Relaxed structures from a DFT study of the etch step *YF2 + HCl(g) → *YF2-Cl + H (on 1 O) (HCl splitting its H-Cl bond) on fluorinated bixbyite Y2O3(111), with 9.3 F per nm²

They can include metastable forms, forms that only their symmetry keeps from distorting, and reference structures, such as a clean host or a free molecule. Many lattices were held, and may come from another functional. Learned potentials proposed many of the starting structures, and made any amorphous part.

A slab (1 Cl, 18 F, 1 H, 63 O and 48 Y atoms), relaxed in r2SCAN+rVV10 with the first 40 atoms held:
131
Lattice="14.9658 0 0 -7.4829 12.9608 0 0 0 25" pbc="T T F"
O -0.028 6.558 6
O -1.793 9.699 6
O 1.81 9.658 6.001
O 3.585 6.307 6.317
O -3.818 6.697 6.316
O 0.222 12.912 6.317
O 9.199 3.11 6.449
O 7.665 6.412 6.45
O 10.955 0.029 6.457
O 5.573 3.434 6.451
O 2.027 3.454 6.459
O 9.457 9.473 6.458
Y -0.003 8.639 6.75
Y 7.278 2.026 6.811
Y 9.565 5.29 6.811
Y 5.596 5.64 6.811
Y -1.866 5.791 6.893
Y 3.394 8.45 6.894
Y -1.538 11.675 6.894
Y 11.103 2.109 7.04
Y 3.754 2.286 7.041
Y 1.62 5.534 7.039
Y 7.582 8.562 7.041
Y -3.504 8.785 7.039
Y 1.873 11.597 7.039
Y 0.318 2.337 7.259
Y -5.621 11.512 7.259
Y 5.294 12.068 7.259
O 1.976 0.774 7.368
O 13.301 1.325 7.368
O 7.161 10.857 7.368
O 5.379 0.816 7.641
O 11.563 4.25 7.64
O 5.496 7.889 7.642
O -0.355 4.382 7.806
O 3.86 10.463 7.806
O -3.515 11.071 7.805
O -1.696 7.598 8.076
O 1.743 7.694 8.076
O -0.058 10.624 8.076
O 7.537 2.297 8.995
O 5.661 5.301 8.979
O 9.223 5.388 8.985
O 11.059 1.899 9.209
O 3.573 2.453 9.225
O 7.796 8.614 9.212
O -4.046 8.637 9.348
O 2.053 12.124 9.335
O 0.327 2.219 9.436
O 1.982 5.159 9.358
O -5.745 11.546 9.419
O 5.404 12.135 9.42
Y 2.066 0.852 9.841
Y 11.043 4.177 9.838
Y 5.824 7.448 9.817
Y 7.196 10.736 9.849
Y 5.585 1.329 9.926
Y 13.175 1.357 9.867
Y 0.022 4.373 10.03
Y -3.712 10.749 9.991
Y 3.69 10.791 9.993
Y 9.124 1.192 10.116
Y 9.358 7.289 10.137
Y 7.476 4.312 10.168
Y 3.924 4.471 10.163
Y 1.851 7.307 10.196
Y -2.115 7.696 10.19
Y 0.237 10.922 10.183
O -3.502 12.882 10.597
O 7.264 0.038 10.735
O -1.948 3.481 10.713
O -0.208 6.56 10.684
O 1.92 9.542 10.697
O 5.449 9.508 10.662
O -1.727 9.842 10.682
F 7.473 12.959 10.686
O 11.283 6.212 10.848
O 3.924 6.683 10.826
O 5.653 3.314 10.94
O 9.343 3.316 10.968
O 7.417 6.407 10.973
O 12.881 0.98 12.124
O 1.926 1.139 12.137
O 7.58 10.68 12.161
O -3.923 10.668 12.311
O 3.762 11.018 12.296
O 9.439 0.945 12.375
O 0.256 4.316 12.386
O 9.381 7.709 12.384
O 5.588 1.139 12.518
O 3.503 4.316 12.484
O 1.823 7.471 12.482
O -1.977 7.669 12.505
O 0.099 10.844 12.495
F 5.682 7.593 12.613
O 7.474 4.272 12.72
F 11.196 4.258 12.714
Y 5.62 9.835 12.822
Y -3.728 12.951 12.805
Y -0.014 0.064 12.9
Y -1.711 3.143 12.927
Y -0.1 6.518 12.93
Y 1.908 9.707 12.949
Y -1.847 9.801 12.931
Y 7.412 0.023 12.967
Y 3.69 6.483 13.008
Y -3.748 6.554 13.039
Y 9.289 3.128 13.11
Y 5.51 3.236 13.084
Y 7.559 6.421 13.11
Y 11.226 0.012 13.266
Y 9.312 9.748 13.26
Y 1.758 2.991 13.369
O -0.128 1.972 13.857
F -1.849 5.337 13.929
F 3.822 8.735 13.906
F -0.017 8.668 14.01
F -1.986 11.839 13.979
F 5.747 11.853 14.016
F -5.709 11.969 14.015
F 3.685 1.978 14.112
F 11.272 2.134 14.149
F 5.515 5.509 14.078
F 9.429 5.517 14.122
F 7.429 8.695 14.133
F 7.62 1.99 14.189
F -3.846 8.652 14.244
F 2.02 11.794 14.236
F 1.842 5.965 14.56
H 1.855 5.105 15.299
Cl 1.871 3.755 16.042

A slab (1 Cl, 18 F, 1 H, 63 O and 48 Y atoms), relaxed in r2SCAN+rVV10 with the first 40 atoms held:
131
Lattice="14.9658 0 0 -7.4829 12.9608 0 0 0 25" pbc="T T F"
O -0.028 6.558 6
O -1.793 9.699 6
O 1.81 9.658 6.001
O 3.585 6.307 6.317
O -3.818 6.697 6.316
O 0.222 12.912 6.317
O 9.199 3.11 6.449
O 7.665 6.412 6.45
O 10.955 0.029 6.457
O 5.573 3.434 6.451
O 2.027 3.454 6.459
O 9.457 9.473 6.458
Y -0.003 8.639 6.75
Y 7.278 2.026 6.811
Y 9.565 5.29 6.811
Y 5.596 5.64 6.811
Y -1.866 5.791 6.893
Y 3.394 8.45 6.894
Y -1.538 11.675 6.894
Y 11.103 2.109 7.04
Y 3.754 2.286 7.041
Y 1.62 5.534 7.039
Y 7.582 8.562 7.041
Y -3.504 8.785 7.039
Y 1.873 11.597 7.039
Y 0.318 2.337 7.259
Y -5.621 11.512 7.259
Y 5.294 12.068 7.259
O 1.976 0.774 7.368
O 13.301 1.325 7.368
O 7.161 10.857 7.368
O 5.379 0.816 7.641
O 11.563 4.25 7.64
O 5.496 7.889 7.642
O -0.355 4.382 7.806
O 3.86 10.463 7.806
O -3.515 11.071 7.805
O -1.696 7.598 8.076
O 1.743 7.694 8.076
O -0.058 10.624 8.076
O 7.547 2.289 8.986
O 5.672 5.305 8.976
O 9.224 5.397 8.983
O 11.054 1.891 9.206
O 3.577 2.445 9.22
O 7.794 8.62 9.216
O 2.05 12.118 9.342
O 0.321 2.215 9.431
O 1.986 5.154 9.354
O -4.041 8.641 9.351
O -5.745 11.556 9.425
O 5.412 12.132 9.427
Y 11.04 4.178 9.831
Y 5.817 7.447 9.824
Y 2.063 0.866 9.86
Y 5.585 1.322 9.908
Y 13.176 1.355 9.864
Y 7.201 10.741 9.866
Y 0.009 4.376 10.01
Y -3.712 10.751 9.994
Y 3.692 10.788 9.997
Y 9.123 1.189 10.119
Y 3.935 4.46 10.148
Y 9.36 7.297 10.138
Y 7.486 4.317 10.156
Y 1.859 7.305 10.2
Y -2.104 7.695 10.197
Y 0.236 10.919 10.189
O -3.508 12.887 10.609
F 0.003 0.012 10.721
O 7.252 0.04 10.75
O -1.97 3.473 10.686
O -0.193 6.563 10.687
O 1.922 9.54 10.701
O 5.451 9.503 10.676
O -1.728 9.842 10.69
O 11.285 6.216 10.848
O 3.919 6.663 10.846
O 5.685 3.292 10.913
O 9.345 3.313 10.963
O 7.416 6.415 10.973
O 12.898 0.994 12.14
O 1.947 1.211 12.177
O 7.582 10.687 12.178
O 0.192 4.278 12.298
O -3.928 10.678 12.315
O 3.765 11.019 12.303
O 9.438 0.944 12.377
O 3.557 4.251 12.416
O 9.383 7.717 12.386
O 1.823 7.48 12.503
O -1.96 7.657 12.514
O 0.099 10.843 12.504
O 5.56 1.14 12.57
O 7.485 4.284 12.708
F 11.195 4.265 12.71
F 5.659 7.574 12.654
Y 5.617 9.828 12.836
Y -3.747 12.953 12.809
Y 0.007 0.123 12.935
Y -1.728 3.146 12.904
Y -0.065 6.475 12.943
Y -1.843 9.79 12.941
Y 7.405 0.02 12.977
Y 3.637 6.41 13.037
Y -3.74 6.559 13.039
Y 1.911 9.701 12.957
Y 9.293 3.129 13.104
Y 5.54 3.248 13.056
Y 7.557 6.432 13.107
Y 11.228 0.011 13.268
Y 9.309 9.755 13.262
Y 1.725 3.16 13.384
O -0.115 2.041 13.898
F -1.838 5.321 13.937
F 3.809 8.731 13.927
F -0.008 8.661 14.034
F -1.993 11.829 13.99
F 5.754 11.871 14.022
F -5.698 11.994 14.03
F 11.264 2.139 14.148
F 5.492 5.463 14.093
F 9.43 5.526 14.123
F 7.434 8.691 14.141
F 7.623 2.002 14.184
F 1.808 5.413 14.191
F -3.835 8.66 14.241
F 2.02 11.808 14.244
F 3.693 2.055 14.269
H 3.056 2.408 15.719
Cl 2.127 3.005 16.443

A slab (1 Cl, 18 F, 1 H, 63 O and 48 Y atoms), relaxed in r2SCAN+rVV10 with the first 40 atoms held:
131
Lattice="14.9658 0 0 -7.4829 12.9608 0 0 0 25" pbc="T T F"
O -0.028 6.558 6
O -1.793 9.699 6
O 1.81 9.658 6.001
O 3.585 6.307 6.317
O -3.818 6.697 6.316
O 0.222 12.912 6.317
O 9.199 3.11 6.449
O 7.665 6.412 6.45
O 10.955 0.029 6.457
O 5.573 3.434 6.451
O 2.027 3.454 6.459
O 9.457 9.473 6.458
Y -0.003 8.639 6.75
Y 7.278 2.026 6.811
Y 9.565 5.29 6.811
Y 5.596 5.64 6.811
Y -1.866 5.791 6.893
Y 3.394 8.45 6.894
Y -1.538 11.675 6.894
Y 11.103 2.109 7.04
Y 3.754 2.286 7.041
Y 1.62 5.534 7.039
Y 7.582 8.562 7.041
Y -3.504 8.785 7.039
Y 1.873 11.597 7.039
Y 0.318 2.337 7.259
Y -5.621 11.512 7.259
Y 5.294 12.068 7.259
O 1.976 0.774 7.368
O 13.301 1.325 7.368
O 7.161 10.857 7.368
O 5.379 0.816 7.641
O 11.563 4.25 7.64
O 5.496 7.889 7.642
O -0.355 4.382 7.806
O 3.86 10.463 7.806
O -3.515 11.071 7.805
O -1.696 7.598 8.076
O 1.743 7.694 8.076
O -0.058 10.624 8.076
O 7.551 2.277 8.992
O 5.677 5.307 8.973
O 9.221 5.397 8.978
O 11.061 1.889 9.213
O 3.574 2.448 9.216
O 7.792 8.621 9.206
O -4.044 8.653 9.342
O 2.05 12.116 9.348
O 0.317 2.215 9.429
O 1.983 5.151 9.356
O -5.742 11.554 9.414
O 5.404 12.138 9.428
Y 2.066 0.865 9.836
Y 11.024 4.188 9.83
Y 5.817 7.453 9.822
Y 7.199 10.73 9.838
Y 5.598 1.314 9.918
Y 13.174 1.35 9.869
Y 0.011 4.369 10.004
Y -3.713 10.757 9.996
Y 3.691 10.805 10.027
Y 3.949 4.464 10.125
Y 9.361 7.303 10.124
Y 9.133 1.181 10.152
Y 7.485 4.313 10.16
Y 1.856 7.305 10.204
Y -2.103 7.702 10.189
Y 0.235 10.916 10.191
O -3.527 12.904 10.623
O -1.979 3.477 10.676
O -0.195 6.538 10.702
O 1.928 9.535 10.715
O 5.454 9.51 10.674
O -1.74 9.842 10.675
F -7.476 12.954 10.661
O 7.263 0.035 10.764
O 11.286 6.245 10.813
O 3.917 6.669 10.834
O 5.681 3.284 10.913
O 9.338 3.31 10.953
O 7.422 6.424 10.959
O 7.624 10.704 12.134
O 13.024 1.025 12.205
O 1.872 1.222 12.176
O 0.177 4.195 12.321
O -3.928 10.688 12.314
O 9.445 0.963 12.425
O 3.556 4.26 12.376
O 9.386 7.725 12.372
O 3.771 11.024 12.36
O 1.813 7.444 12.516
O -1.953 7.65 12.507
O 0.064 10.81 12.475
O 5.565 1.123 12.574
F 11.185 4.337 12.577
F 5.666 7.558 12.632
O 7.482 4.302 12.677
Y 0.016 0.007 12.849
Y 3.741 0.01 12.826
Y 5.613 9.82 12.84
Y -1.804 3.177 12.851
Y -0.079 6.47 12.946
Y -1.851 9.791 12.938
Y 3.655 6.426 13.027
Y -3.749 6.578 13.018
Y 1.901 9.713 12.969
Y -0.042 12.956 13.002
Y 9.295 3.136 13.097
Y 5.569 3.224 13.067
Y 7.562 6.432 13.094
Y 1.853 3.189 13.3
Y 9.32 9.754 13.259
Y 11.238 0.008 13.488
F -1.855 5.306 13.926
F 3.81 8.69 13.899
F 5.911 11.782 13.923
F 11.305 2.327 13.968
F -0.015 8.634 14.03
F -2.009 11.822 13.991
F -5.694 11.997 14.02
F 5.482 5.447 14.08
F 9.443 5.52 14.099
F 7.433 8.699 14.109
F 1.837 11.787 14.133
O -0.076 2.024 14.171
F 3.634 2.111 14.199
F 7.567 2.053 14.152
F 1.853 5.329 14.231
F -3.83 8.66 14.23
H -0.373 1.851 15.074
Cl 11.658 0.125 16.02
